First-principles data

a-SiO<sub>2</sub> functionalized with OH at 4.1 groups/nm², O atom (bonded to C and Hf; one of 4 alike) of intact adsorbed Hf(OEt)4, areal coverage of 0.34 per square nanometer by r2SCAN ΔSCF on r2SCAN+rVV10 geometries (remark: its lab check passed, but had no case like this; one small patch, and a learned potential made the glass; the surface is metastable, as it has a lower form; at best metastable, as a reacted form is lower) → BE(O 1s) relative to E<sub>vac</sub> of the surface prior to adsorption (single-line experimental calibration) 536.74 eV, O 1s binding energy shift relative to the substrate peak -1.46 eV, initial-state part of BE(O 1s) − BE(substrate O 1s) -1.00 eV, final-state component of the O 1s CLS (referenced to the substrate line) -0.46 eV
fluorinated wurtzite ZnO(10-10) with 11.9 F per nm², surface O atom (bonded to 4 Zn; 1.5 Å below the adsorbate-free surface's top heavy atom) beside reacted SiHCl3 (split into Cl2HSi (on O) and Cl (on Zn)), areal coverage of 0.75 per square nanometer by PBEsol ΔSCF on r2SCAN+rVV10 geometries (remark: its lab check passed, but had no case like this; the surface is metastable, as it has a lower form; other products may be lower) → BE(O 1s) relative to E<sub>vac</sub> of the surface prior to adsorption (single-line experimental calibration) 537.45 eV, O 1s binding energy shift relative to the substrate peak 0.26 eV
hydroxylated monoclinic HfO<sub>2</sub>(-111) surface (2.3 terminal OH/nm², 2.3 bridging OH/nm²), surface O atom (bonded to 2 Hf, and to Nb of the adsorbate; 0.6 Å below the adsorbate-free surface's top heavy atom) beside intact adsorbed NbCl5, areal coverage of 0.76 per square nanometer by r2SCAN ΔSCF on r2SCAN+rVV10 geometries (remark: its lab check passed, but had no case like this; a bond of the surface opens) → BE(O 1s) relative to E<sub>vac</sub> of the surface prior to adsorption (single-line experimental calibration) 535.97 eV, O 1s binding energy shift relative to the substrate peak 0.76 eV, initial-state part of BE(O 1s) − BE(substrate O 1s) 1.00 eV, final-state component of the O 1s CLS (referenced to the substrate line) -0.24 eV